PBE0-D3(BJ) run on gaseous [Lu(OtBu)3]2 finished: shortest Lu-O bond in the coordination sphere of the central atom = 1.995 Å, maximum Lu-O distance between the central atom and its ligands = 2.197 Å, q_IAO of the central Lu = 1.21 e, net Bader charge on the Lu center = 2.20 e, r(M···M) between the two central atoms = 3.385 Å